Computed values

Calculations on Au5GaP (P4/mmm) with optB88-vdW yield a formation energy of 0.08 eV/atom. Calculations on BiTeF (P3m1) with SevenNet-l3i5+D3(BJ) (machine-learned potential) yield a formation energy of -1.17 eV/atom. Calculations on TiNbC (P-3m1) (P-3m1 order with 12% unlike pairs) with GGA-PBEsol yield a formation energy of -0.61 eV/atom. Calculations on rhombohedral ScTiP2 (R-3m) with RPA@r2SCAN (remark: doubtful: it includes the strain energy of another functional's geometry) yield a formation energy of -1.36 eV/atom. Calculations on tetragonal Mg3Cu4Al (I4/mmm) with r2SCAN+SOC yield a formation energy of -0.13 eV/atom. Calculations on rhombohedral CdHfF6 (R-3) with GGA-PBEsol yield a formation energy of -3.25 eV/atom. With SCAN, we obtain for orthorhombic TaZr3Co4 (Pmmm) (remark: doubtful: it includes the strain energy of another functional's geometry) a formation energy of -0.34 eV/atom. With r2SCAN+D3(BJ), we obtain for orthorhombic TeO2Cl2 (Fdd2) a formation energy of -0.47 eV/atom. Calculations on hexagonal Mg2RhAl (P63/mmc) with HSE06 yield a formation energy of -0.58 eV/atom. With RPA@r2SCAN, we obtain for BaPb2Ta2O8 (R3m) a formation energy of -2.47 eV/atom. Calculations on monoclinic Zr4FeNiBi2 (Pm) with HSE06 yield a formation energy of -0.24 eV/atom. Calculations on tetragonal YMn2P2 (I4/mmm) with MACE-MPA-0 (machine-learned potential) yield a formation energy of -1.00 eV/atom.